Calculated properties

## LaRhIr$_{2}$Al$_{4}$ (R$\bar{3}$m, no. 166)
r²SCAN results
⟨q$_{Bader}$⟩(La): 1.39 e
⟨q$_{Bader}$⟩(Rh): -1.76 e
⟨q$_{Bader}$⟩(Ir): -3.28 e
⟨q$_{Bader}$⟩(Al): 1.74 e

## Pd$_{3}$Cu$_{2}$Au$_{8}$ (P2/m, no. 10)
r²SCAN results
⟨q$_{Bader}$⟩(Pd): 0.07 e
⟨q$_{Bader}$⟩(Cu): 0.37 e
⟨q$_{Bader}$⟩(Au): -0.12 e

## Na$_{2}$NiV$_{2}$O$_{4}$F$_{6}$·2H$_{2}$O (P2$_{1}$/c, no. 14)
r²SCAN+U results
⟨q$_{Bader}$⟩(Na): 0.91 e
⟨q$_{Bader}$⟩(Ni): 1.45 e
⟨q$_{Bader}$⟩(V): 2.40 e
⟨q$_{Bader}$⟩(O): -1.02 e
⟨q$_{Bader}$⟩(H): 0.64 e
⟨q$_{Bader}$⟩(F): -0.75 e

## La$_{3}$ScIn$_{2}$ (Cmmm, no. 65)
r²SCAN results
⟨q$_{Bader}$⟩(La): 0.92 e
⟨q$_{Bader}$⟩(Sc): 0.62 e
⟨q$_{Bader}$⟩(In): -1.69 e

## CaYRh$_{4}$ (F$\bar{4}$3m, no. 216)
r²SCAN results
⟨q$_{Bader}$⟩(Ca): 1.32 e
⟨q$_{Bader}$⟩(Y): 1.70 e
⟨q$_{Bader}$⟩(Rh): -0.76 e

## Cs2SnPo3 (C2/m)
r²SCAN+rVV10 results
⟨q$_{Bader}$⟩(Cs): 0.76 e
⟨q$_{Bader}$⟩(Sn): 0.54 e
⟨q$_{Bader}$⟩(Po): -0.69 e

## MnVTe3 (P21/m)
r²SCAN+rVV10 results
⟨q$_{Bader}$⟩(Mn): 0.92 e
⟨q$_{Bader}$⟩(V): 1.11 e
⟨q$_{Bader}$⟩(Te): -0.68 e

## Tl$_{2}$AgSbCl$_{6}$ (P2$_{1}$/c, no. 14)
r²SCAN+rVV10 results
⟨q$_{Bader}$⟩(Tl): 0.78 e
⟨q$_{Bader}$⟩(Ag): 0.65 e
⟨q$_{Bader}$⟩(Sb): 1.67 e
⟨q$_{Bader}$⟩(Cl): -0.65 e

## TiCuZn (P4/nmm)
r²SCAN results
⟨q$_{Bader}$⟩(Cu): -0.70 e
⟨q$_{Bader}$⟩(Zn): 0.05 e

## Fe$_{4}$Ni$_{15}$Sb (P4/mmm, no. 123)
r²SCAN results
⟨q$_{Bader}$⟩(Fe): 0.53 e
⟨q$_{Bader}$⟩(Ni): -0.16 e
⟨q$_{Bader}$⟩(Sb): 0.30 e

## FeIn$_{2}$SbO$_{7}$ (Imma, no. 74)
r²SCAN+U results
⟨q$_{Bader}$⟩(Fe): 1.96 e
⟨q$_{Bader}$⟩(In): 2.00 e
⟨q$_{Bader}$⟩(Sb): 3.10 e
⟨q$_{Bader}$⟩(O): -1.29 e

## Rb2SeBr2Cl4 (I4/mmm)
r²SCAN+rVV10 results
⟨q$_{Bader}$⟩(Rb): 0.88 e
⟨q$_{Bader}$⟩(Se): 1.14 e
⟨q$_{Bader}$⟩(Br): -0.41 e
⟨q$_{Bader}$⟩(Cl): -0.52 e